Relaxed structures from a DFT study of these cases:
- H2 adsorbed on AlN(0001), with NH2 on three in four of the top Al atoms and NH3 on the rest, carrying the product of N-H* + MoOCl4 → N-MoOCl3* + HCl
- the reaction MoOCl3* + H2 → MoHOCl2* + HCl on AlN(0001), with NH2 on three in four of the top Al atoms and NH3 on the rest, carrying the product of N-H* + MoOCl4 → N-MoOCl3* + HCl
- the reaction MoOCl3* + H2 → MoHCl3(OH)* on AlN(0001), with NH2 on three in four of the top Al atoms and NH3 on the rest, carrying the product of N-H* + MoOCl4 → N-MoOCl3* + HCl

They can include metastable forms and reference structures, such as a clean host or a free molecule. Learned potentials proposed many of the starting structures, and made any amorphous part.

A slab (Al48Cl3H37MoN60O), relaxed in r2SCAN+rVV10 with the first 57 atoms held:
150
Lattice="10.7517 0 0 -5.3759 9.3113 0 0 0 30" pbc="T T F"
H 1.787 0.009 6
H -0.886 1.552 6
H 1.786 3.095 6
H 7.163 3.113 6
H 4.49 4.656 6
H 1.787 6.216 6
H 7.163 6.199 6
H -0.885 7.759 6
H 1.787 9.303 6
N 7.169 0.002 7.022
N 4.48 1.552 7.023
N 9.854 1.552 7.022
N 1.793 3.106 7.022
N 7.169 3.103 7.022
N -0.896 4.656 7.023
N 4.478 4.656 7.022
N -3.583 6.209 7.023
N 1.793 6.206 7.022
N -0.897 7.76 7.023
N 4.48 7.759 7.023
N -3.583 9.31 7.023
Al 3.621 0.063 7.587
Al 0.896 1.552 7.617
Al 6.199 1.552 7.587
Al 3.62 3.04 7.587
Al -1.755 3.167 7.587
Al 0.823 4.656 7.587
Al 6.272 4.656 7.617
Al -1.755 6.144 7.587
Al 3.62 6.271 7.587
Al 0.896 7.76 7.617
Al 6.199 7.759 7.587
Al 3.621 9.248 7.587
N 3.584 0 9.482
N 8.96 0 9.482
N 0.896 1.552 9.482
N 6.272 1.552 9.482
N -1.792 3.104 9.482
N 3.584 3.104 9.482
N 0.896 4.656 9.482
N 6.272 4.656 9.482
N -1.792 6.208 9.482
N 3.584 6.208 9.482
N -4.48 7.759 9.482
N 0.896 7.759 9.482
Al 1.792 0 10.07
Al 7.168 0 10.07
Al -0.896 1.552 10.07
Al 4.48 1.552 10.07
Al 1.792 3.104 10.07
Al 7.168 3.104 10.07
Al -0.896 4.656 10.07
Al 4.48 4.656 10.07
Al -3.584 6.208 10.07
Al 1.792 6.208 10.07
Al -0.896 7.759 10.07
Al 4.48 7.759 10.07
N 1.793 0.002 11.947
N -0.887 1.553 11.947
N 7.164 3.11 11.941
N -0.898 4.659 11.946
N 4.48 4.653 11.949
N 1.793 6.211 11.948
N 1.792 9.305 11.943
N 4.478 1.547 11.961
N 1.79 3.098 11.965
N 7.158 6.21 11.952
N -0.894 7.765 11.955
N 4.486 7.756 11.961
Al 8.959 0.004 12.55
Al 0.898 1.535 12.579
Al 6.282 1.551 12.552
Al 3.592 3.106 12.565
Al 8.955 3.105 12.551
Al 0.891 4.666 12.554
Al 6.266 4.656 12.579
Al -1.8 6.212 12.558
Al 3.583 6.2 12.573
Al -4.47 7.771 12.581
Al 0.898 7.758 12.58
Al -1.802 9.307 12.583
N 8.967 0.011 14.42
N 6.289 1.546 14.421
N 8.954 3.109 14.42
N 0.888 4.662 14.439
N 6.257 4.652 14.447
N -1.807 6.206 14.426
N 0.907 1.53 14.467
N 3.59 3.096 14.461
N 3.587 6.2 14.458
N -4.469 7.795 14.477
N 0.903 7.755 14.455
N -1.81 9.31 14.48
Al 4.507 1.539 14.993
Al -0.903 1.566 15.05
Al 1.792 3.101 14.958
Al -0.913 4.658 14.992
Al 4.475 7.772 14.973
Al 7.166 3.106 15.061
Al 4.484 4.65 15.121
Al 1.795 6.214 15.101
Al 7.149 6.201 15.062
Al -0.891 7.742 15.067
Al 1.805 9.307 15.059
Al 1.796 0.008 15.177
N 7.13 0.033 16.91
N 4.681 1.425 16.9
N -0.905 1.779 16.855
N 1.59 3.199 16.856
N 7.197 3.234 16.907
N -1.075 4.769 16.924
N 1.847 6.17 16.943
N 6.946 6.267 16.863
N -0.823 7.581 16.884
N 4.412 7.801 16.898
H 0.655 2.753 17.014
N 4.452 4.54 16.952
N 1.808 0.071 17.141
H 5.597 0.926 17.086
H 1.554 4.203 17.091
H -2.007 4.363 17.148
H 6.342 3.695 17.214
H -1.03 5.789 17.152
H 3.53 7.382 17.207
H 7.9 0.531 17.341
H 9.114 2.33 17.279
H 5.194 7.239 17.264
H 1.742 8.427 17.34
H 4.468 8.73 17.309
H 3.959 0.883 17.368
H 4.728 2.333 17.358
H -3.575 7.118 17.355
H -1.687 7.67 17.401
H -0.164 8.135 17.412
H 7.236 2.383 17.454
H 2.217 2.759 17.536
H -0.414 4.287 17.516
H 5.019 5.173 17.501
H 7.153 5.507 17.493
H 2.605 5.773 17.48
H 1.071 6.438 17.532
H -0.435 1.296 17.612
H 3.784 4.101 17.566
Mo 1.726 0.188 18.896
O 0.311 1.076 19.259
Cl 2.974 2.22 19.444
Cl 6.091 7.507 19.649
Cl -1.658 8.526 19.814
H 1.853 0.393 22.147
H 1.176 0.687 22.062

A slab (Al48Cl2H36MoN60O), relaxed in r2SCAN+rVV10 with the first 57 atoms held:
148
Lattice="10.7517 0 0 -5.3759 9.3113 0 0 0 30" pbc="T T F"
H 1.787 0.009 6
H -0.886 1.552 6
H 1.786 3.095 6
H 7.163 3.113 6
H 4.49 4.656 6
H 1.787 6.216 6
H 7.163 6.199 6
H -0.885 7.759 6
H 1.787 9.303 6
N 7.169 0.002 7.022
N 4.48 1.552 7.023
N 9.854 1.552 7.022
N 1.793 3.106 7.022
N 7.169 3.103 7.022
N -0.896 4.656 7.023
N 4.478 4.656 7.022
N -3.583 6.209 7.023
N 1.793 6.206 7.022
N -0.897 7.76 7.023
N 4.48 7.759 7.023
N -3.583 9.31 7.023
Al 3.621 0.063 7.587
Al 0.896 1.552 7.617
Al 6.199 1.552 7.587
Al 3.62 3.04 7.587
Al -1.755 3.167 7.587
Al 0.823 4.656 7.587
Al 6.272 4.656 7.617
Al -1.755 6.144 7.587
Al 3.62 6.271 7.587
Al 0.896 7.76 7.617
Al 6.199 7.759 7.587
Al 3.621 9.248 7.587
N 3.584 0 9.482
N 8.96 0 9.482
N 0.896 1.552 9.482
N 6.272 1.552 9.482
N -1.792 3.104 9.482
N 3.584 3.104 9.482
N 0.896 4.656 9.482
N 6.272 4.656 9.482
N -1.792 6.208 9.482
N 3.584 6.208 9.482
N -4.48 7.759 9.482
N 0.896 7.759 9.482
Al 1.792 0 10.07
Al 7.168 0 10.07
Al -0.896 1.552 10.07
Al 4.48 1.552 10.07
Al 1.792 3.104 10.07
Al 7.168 3.104 10.07
Al -0.896 4.656 10.07
Al 4.48 4.656 10.07
Al -3.584 6.208 10.07
Al 1.792 6.208 10.07
Al -0.896 7.759 10.07
Al 4.48 7.759 10.07
N 1.792 0.001 11.946
N -0.89 1.555 11.946
N 7.164 3.112 11.944
N 1.792 9.303 11.945
N 4.48 1.548 11.958
N 1.79 3.1 11.96
N -0.898 4.661 11.951
N 4.482 4.654 11.95
N 1.791 6.211 11.951
N 7.161 6.208 11.953
N -0.893 7.761 11.954
N 4.484 7.756 11.96
Al 8.96 0.004 12.552
Al 0.896 1.539 12.572
Al 6.284 1.55 12.552
Al 3.591 3.106 12.56
Al 8.956 3.106 12.553
Al 0.893 4.663 12.557
Al 6.268 4.658 12.585
Al -1.801 6.214 12.566
Al 3.582 6.2 12.573
Al -4.471 7.766 12.576
Al 0.897 7.758 12.585
Al -1.799 9.305 12.573
N 8.969 0.013 14.424
N 6.294 1.546 14.422
N -1.797 3.114 14.423
N 0.89 4.655 14.445
N -1.809 6.211 14.443
N 0.901 1.539 14.455
N 3.589 3.094 14.453
N 6.259 4.657 14.46
N 3.584 6.199 14.458
N -4.471 7.785 14.466
N 0.901 7.753 14.464
N -1.805 9.308 14.459
Al 4.507 1.535 14.977
Al 1.796 3.094 14.969
Al -0.91 4.661 14.993
Al 4.475 7.776 14.977
Al 1.794 0.01 15.135
Al -0.903 1.57 15.054
Al 7.168 3.107 15.065
Al 4.479 4.645 15.112
Al 1.795 6.209 15.104
Al 7.147 6.209 15.084
Al -0.894 7.752 15.081
Al 1.809 9.306 15.068
N 7.153 0.019 16.919
N 4.677 1.458 16.881
N -0.897 1.815 16.863
N 1.642 3.188 16.883
N 7.21 3.228 16.914
N 4.462 4.504 16.947
N -1.067 4.773 16.928
N 1.801 6.131 16.948
N 6.939 6.268 16.909
N -0.825 7.626 16.906
N 4.451 7.674 16.887
N 1.791 0.137 17.034
H 5.569 0.949 17.103
H 0.712 2.733 17.059
H 1.6 4.195 17.114
H 5.226 7.02 17.12
H 6.354 3.678 17.23
H -1.989 4.344 17.154
H -1.04 5.787 17.167
H 3.565 7.269 17.187
H 7.943 0.497 17.34
H 9.104 2.343 17.284
H 4.744 2.392 17.291
H 1.775 8.405 17.334
H 3.92 0.97 17.355
H 7.243 2.363 17.44
H -3.517 7.099 17.405
H -0.141 8.186 17.398
H 2.281 2.73 17.534
H 3.739 4.144 17.549
H -0.388 4.297 17.506
H 5.043 5.121 17.498
H 7.192 5.484 17.493
H 2.554 5.805 17.535
H 1.023 6.46 17.503
H -1.669 7.721 17.456
H 4.623 8.48 17.491
H -0.541 1.182 17.562
Mo 1.593 0.189 18.78
H 0.865 1.714 18.908
O 5.414 8.871 19.16
Cl 3.203 1.854 19.628
Cl -2.362 7.939 19.835

A slab (Al48Cl3H37MoN60O), relaxed in r2SCAN+rVV10 with the first 57 atoms held:
150
Lattice="10.7517 0 0 -5.3759 9.3113 0 0 0 30" pbc="T T F"
H 1.787 0.009 6
H -0.886 1.552 6
H 1.786 3.095 6
H 7.163 3.113 6
H 4.49 4.656 6
H 1.787 6.216 6
H 7.163 6.199 6
H -0.885 7.759 6
H 1.787 9.303 6
N 7.169 0.002 7.022
N 4.48 1.552 7.023
N 9.854 1.552 7.022
N 1.793 3.106 7.022
N 7.169 3.103 7.022
N -0.896 4.656 7.023
N 4.478 4.656 7.022
N -3.583 6.209 7.023
N 1.793 6.206 7.022
N -0.897 7.76 7.023
N 4.48 7.759 7.023
N -3.583 9.31 7.023
Al 3.621 0.063 7.587
Al 0.896 1.552 7.617
Al 6.199 1.552 7.587
Al 3.62 3.04 7.587
Al -1.755 3.167 7.587
Al 0.823 4.656 7.587
Al 6.272 4.656 7.617
Al -1.755 6.144 7.587
Al 3.62 6.271 7.587
Al 0.896 7.76 7.617
Al 6.199 7.759 7.587
Al 3.621 9.248 7.587
N 3.584 0 9.482
N 8.96 0 9.482
N 0.896 1.552 9.482
N 6.272 1.552 9.482
N -1.792 3.104 9.482
N 3.584 3.104 9.482
N 0.896 4.656 9.482
N 6.272 4.656 9.482
N -1.792 6.208 9.482
N 3.584 6.208 9.482
N -4.48 7.759 9.482
N 0.896 7.759 9.482
Al 1.792 0 10.07
Al 7.168 0 10.07
Al -0.896 1.552 10.07
Al 4.48 1.552 10.07
Al 1.792 3.104 10.07
Al 7.168 3.104 10.07
Al -0.896 4.656 10.07
Al 4.48 4.656 10.07
Al -3.584 6.208 10.07
Al 1.792 6.208 10.07
Al -0.896 7.759 10.07
Al 4.48 7.759 10.07
N 1.794 -0.001 11.946
N -0.888 1.552 11.948
N 7.164 3.109 11.941
N -0.899 4.661 11.946
N 4.48 4.657 11.946
N 1.793 9.303 11.945
N 4.479 1.546 11.959
N 1.788 3.098 11.961
N 1.792 6.213 11.95
N 7.159 6.21 11.954
N -0.893 7.763 11.957
N 4.485 7.758 11.964
Al 8.956 3.106 12.548
Al 8.958 0.004 12.557
Al 0.9 1.532 12.576
Al 6.283 1.549 12.552
Al 3.592 3.107 12.551
Al 0.891 4.666 12.553
Al 6.267 4.655 12.577
Al -1.8 6.213 12.564
Al 3.582 6.203 12.573
Al -4.47 7.771 12.584
Al 0.897 7.759 12.588
Al -1.801 9.305 12.582
N 8.966 0.014 14.433
N 6.291 1.545 14.421
N -1.796 3.112 14.417
N 3.591 3.101 14.436
N 6.257 4.649 14.446
N 0.889 4.66 14.436
N -1.808 6.207 14.436
N 0.912 1.525 14.461
N 3.585 6.204 14.46
N -4.469 7.793 14.48
N 0.9 7.756 14.468
N -1.806 9.31 14.478
Al 1.799 3.097 14.945
Al 4.504 1.546 14.973
Al -0.897 1.573 15.043
Al -0.909 4.658 14.995
Al 4.475 7.776 14.984
Al 7.169 3.105 15.057
Al 4.481 4.649 15.104
Al 1.795 6.21 15.105
Al 7.145 6.202 15.068
Al -0.894 7.744 15.081
Al 1.803 9.309 15.081
Al 1.804 0.005 15.181
N -0.82 1.825 16.847
N 1.628 3.195 16.837
N 7.127 0.036 16.927
N 4.647 1.554 16.878
N 7.225 3.206 16.907
N 4.457 4.486 16.943
N -1.068 4.746 16.93
N 1.776 6.148 16.949
N 6.914 6.21 16.87
N -0.873 7.588 16.905
N 4.44 7.7 16.907
H 0.68 2.747 16.993
N 1.821 0.12 17.136
H 5.536 1.064 17.13
H 1.583 4.195 17.092
H 4.702 2.527 17.212
H -1.991 4.314 17.153
H -1.044 5.753 17.183
H 5.211 7.058 17.172
H 3.545 7.297 17.193
H 9.168 2.288 17.319
H 6.376 3.64 17.258
H 7.915 0.473 17.394
H 3.913 1.074 17.394
H 7.279 2.33 17.412
H 7.146 5.406 17.435
H -3.616 7.01 17.448
H -1.777 7.578 17.36
H 1.659 8.437 17.363
H -0.428 1.181 17.519
H 2.222 2.724 17.516
H -0.391 4.265 17.506
H 3.652 4.272 17.51
H 5.05 5.112 17.472
H 0.97 6.496 17.453
H -0.321 8.224 17.466
H 4.557 8.548 17.461
H 2.493 5.856 17.593
Mo -3.548 9.309 18.893
O -3.61 7.645 19.255
Cl 4.093 0.066 19.583
Cl 10.279 0.173 19.554
Cl 1.888 2.287 19.756
H -3.595 8.677 22.044
H 1.768 0.105 22.119

A slab (Al48Cl3H37MoN60O), relaxed in r2SCAN+rVV10 with the first 57 atoms held:
150
Lattice="10.7517 0 0 -5.3759 9.3113 0 0 0 30" pbc="T T F"
H 1.787 0.009 6
H -0.886 1.552 6
H 1.786 3.095 6
H 7.163 3.113 6
H 4.49 4.656 6
H 1.787 6.216 6
H 7.163 6.199 6
H -0.885 7.759 6
H 1.787 9.303 6
N 7.169 0.002 7.022
N 4.48 1.552 7.023
N 9.854 1.552 7.022
N 1.793 3.106 7.022
N 7.169 3.103 7.022
N -0.896 4.656 7.023
N 4.478 4.656 7.022
N -3.583 6.209 7.023
N 1.793 6.206 7.022
N -0.897 7.76 7.023
N 4.48 7.759 7.023
N -3.583 9.31 7.023
Al 3.621 0.063 7.587
Al 0.896 1.552 7.617
Al 6.199 1.552 7.587
Al 3.62 3.04 7.587
Al -1.755 3.167 7.587
Al 0.823 4.656 7.587
Al 6.272 4.656 7.617
Al -1.755 6.144 7.587
Al 3.62 6.271 7.587
Al 0.896 7.76 7.617
Al 6.199 7.759 7.587
Al 3.621 9.248 7.587
N 3.584 0 9.482
N 8.96 0 9.482
N 0.896 1.552 9.482
N 6.272 1.552 9.482
N -1.792 3.104 9.482
N 3.584 3.104 9.482
N 0.896 4.656 9.482
N 6.272 4.656 9.482
N -1.792 6.208 9.482
N 3.584 6.208 9.482
N -4.48 7.759 9.482
N 0.896 7.759 9.482
Al 1.792 0 10.07
Al 7.168 0 10.07
Al -0.896 1.552 10.07
Al 4.48 1.552 10.07
Al 1.792 3.104 10.07
Al 7.168 3.104 10.07
Al -0.896 4.656 10.07
Al 4.48 4.656 10.07
Al -3.584 6.208 10.07
Al 1.792 6.208 10.07
Al -0.896 7.759 10.07
Al 4.48 7.759 10.07
N 1.793 0.002 11.947
N -0.887 1.553 11.947
N 7.164 3.11 11.942
N -0.898 4.659 11.946
N 4.48 4.653 11.949
N 1.793 6.211 11.948
N 1.792 9.305 11.943
N 4.478 1.547 11.961
N 1.79 3.098 11.965
N 7.158 6.21 11.952
N -0.894 7.765 11.955
N 4.486 7.756 11.961
Al 8.959 0.004 12.55
Al 0.898 1.535 12.579
Al 6.282 1.551 12.552
Al 3.592 3.106 12.565
Al 8.955 3.105 12.551
Al 0.891 4.665 12.554
Al 6.266 4.656 12.579
Al -1.8 6.212 12.558
Al 3.583 6.2 12.573
Al -4.47 7.771 12.581
Al 0.898 7.758 12.58
Al -1.802 9.307 12.583
N 8.967 0.011 14.42
N 6.289 1.546 14.421
N 8.954 3.109 14.42
N 0.887 4.662 14.438
N 6.257 4.652 14.447
N -1.807 6.206 14.426
N 0.907 1.53 14.467
N 3.59 3.096 14.461
N 3.587 6.2 14.458
N -4.468 7.795 14.477
N 0.903 7.755 14.454
N -1.81 9.31 14.48
Al 4.507 1.539 14.993
Al -0.903 1.566 15.05
Al 1.792 3.101 14.958
Al -0.913 4.658 14.992
Al 4.475 7.771 14.973
Al 7.166 3.106 15.061
Al 4.484 4.65 15.121
Al 1.795 6.214 15.101
Al 7.149 6.201 15.063
Al -0.891 7.742 15.067
Al 1.806 9.307 15.059
Al 1.796 0.008 15.177
N 7.13 0.033 16.91
N 4.682 1.424 16.9
N -0.905 1.779 16.855
N 1.59 3.199 16.856
N 7.197 3.234 16.907
N -1.075 4.769 16.924
N 1.847 6.17 16.943
N 6.946 6.267 16.863
N -0.823 7.58 16.884
N 4.413 7.801 16.899
H 0.655 2.752 17.014
N 4.452 4.54 16.952
N 1.809 0.072 17.141
H 5.598 0.925 17.086
H 1.553 4.203 17.091
H -2.008 4.364 17.148
H 6.342 3.695 17.213
H -1.03 5.789 17.152
H 3.531 7.38 17.207
H 7.901 0.531 17.341
H 9.114 2.33 17.279
H 5.195 7.238 17.264
H 1.743 8.426 17.34
H 4.469 8.729 17.309
H 3.96 0.881 17.367
H 4.728 2.332 17.359
H -3.574 7.117 17.355
H -1.687 7.67 17.402
H -0.163 8.134 17.412
H 7.235 2.383 17.454
H 2.217 2.759 17.536
H -0.414 4.286 17.516
H 5.018 5.173 17.502
H 7.152 5.506 17.493
H 2.604 5.771 17.479
H 1.071 6.437 17.532
H -0.435 1.296 17.612
H 3.785 4.099 17.566
Mo 1.728 0.189 18.896
O 0.313 1.077 19.26
Cl 2.976 2.221 19.444
Cl 6.095 7.508 19.65
Cl -1.655 8.528 19.813
H 1.213 0.735 22.061
H 1.837 0.34 22.151

A slab (Al48Cl3H35MoN60O), relaxed in r2SCAN+rVV10 with the first 57 atoms held:
148
Lattice="10.7517 0 0 -5.3759 9.3113 0 0 0 30" pbc="T T F"
H 1.787 0.009 6
H -0.886 1.552 6
H 1.786 3.095 6
H 7.163 3.113 6
H 4.49 4.656 6
H 1.787 6.216 6
H 7.163 6.199 6
H -0.885 7.759 6
H 1.787 9.303 6
N 7.169 0.002 7.022
N 4.48 1.552 7.023
N 9.854 1.552 7.022
N 1.793 3.106 7.022
N 7.169 3.103 7.022
N -0.896 4.656 7.023
N 4.478 4.656 7.022
N -3.583 6.209 7.023
N 1.793 6.206 7.022
N -0.897 7.76 7.023
N 4.48 7.759 7.023
N -3.583 9.31 7.023
Al 3.621 0.063 7.587
Al 0.896 1.552 7.617
Al 6.199 1.552 7.587
Al 3.62 3.04 7.587
Al -1.755 3.167 7.587
Al 0.823 4.656 7.587
Al 6.272 4.656 7.617
Al -1.755 6.144 7.587
Al 3.62 6.271 7.587
Al 0.896 7.76 7.617
Al 6.199 7.759 7.587
Al 3.621 9.248 7.587
N 3.584 0 9.482
N 8.96 0 9.482
N 0.896 1.552 9.482
N 6.272 1.552 9.482
N -1.792 3.104 9.482
N 3.584 3.104 9.482
N 0.896 4.656 9.482
N 6.272 4.656 9.482
N -1.792 6.208 9.482
N 3.584 6.208 9.482
N -4.48 7.759 9.482
N 0.896 7.759 9.482
Al 1.792 0 10.07
Al 7.168 0 10.07
Al -0.896 1.552 10.07
Al 4.48 1.552 10.07
Al 1.792 3.104 10.07
Al 7.168 3.104 10.07
Al -0.896 4.656 10.07
Al 4.48 4.656 10.07
Al -3.584 6.208 10.07
Al 1.792 6.208 10.07
Al -0.896 7.759 10.07
Al 4.48 7.759 10.07
N 1.794 0 11.946
N -0.887 1.552 11.949
N 7.164 3.109 11.94
N -0.897 4.661 11.946
N 4.479 4.656 11.947
N 1.793 9.304 11.945
N 4.479 1.547 11.96
N 1.789 3.098 11.961
N 1.792 6.212 11.951
N 7.159 6.21 11.953
N -0.893 7.764 11.956
N 4.485 7.757 11.962
Al 8.956 3.107 12.547
Al 8.959 0.003 12.556
Al 0.901 1.535 12.578
Al 6.283 1.549 12.554
Al 3.59 3.107 12.557
Al 0.892 4.664 12.557
Al 6.266 4.655 12.575
Al -1.799 6.213 12.56
Al 3.582 6.203 12.575
Al -4.471 7.77 12.581
Al 0.898 7.759 12.588
Al -1.801 9.306 12.581
N 8.967 0.013 14.432
N 6.29 1.545 14.424
N -1.797 3.114 14.414
N 3.589 3.1 14.446
N 6.256 4.647 14.444
N 0.89 4.658 14.442
N -1.808 6.208 14.431
N 3.569 -0.001 14.478
N 0.912 1.528 14.464
N 3.585 6.204 14.462
N -4.47 7.792 14.476
N 0.901 7.756 14.466
Al 4.503 1.544 14.981
Al -0.899 1.574 15.036
Al 1.799 3.097 14.967
Al -0.911 4.66 14.993
Al 4.476 7.776 14.988
Al 7.168 3.106 15.058
Al 4.483 4.65 15.107
Al 1.795 6.21 15.106
Al 7.145 6.199 15.059
Al -0.895 7.744 15.076
Al 1.804 9.309 15.08
Al 1.802 0.005 15.174
N -0.838 1.843 16.837
N 7.135 0.04 16.927
N 4.656 1.55 16.889
N 1.604 3.188 16.861
N 7.223 3.217 16.907
N 4.454 4.489 16.945
N -1.074 4.766 16.926
N 1.788 6.148 16.95
N 6.915 6.232 16.86
N -0.858 7.591 16.896
N 4.444 7.709 16.913
H 0.635 2.761 16.978
N 1.806 0.029 17.13
H 5.549 1.058 17.131
H 1.574 4.191 17.109
H 4.717 2.523 17.22
H -1.996 4.337 17.154
H -1.047 5.779 17.167
H 5.215 7.066 17.179
H 3.549 7.31 17.204
H 9.143 2.329 17.276
H 6.387 3.676 17.254
H 7.918 0.493 17.386
H 3.932 1.071 17.417
H 7.26 2.347 17.424
H -3.612 7.077 17.366
H -1.748 7.622 17.378
H -0.266 8.205 17.44
H 1.684 8.442 17.368
H -0.489 1.197 17.531
H 3.646 4.242 17.494
H -0.396 4.293 17.507
H 5.025 5.117 17.495
H 7.161 5.471 17.474
H 0.992 6.488 17.474
H 4.568 8.557 17.464
H 2.141 2.694 17.579
H 2.52 5.846 17.573
Mo 1.824 0.183 18.882
O 1.964 1.862 19.208
Cl 10.269 0.238 19.547
Cl -1.292 9.252 19.575
Cl -3.713 7.293 19.838
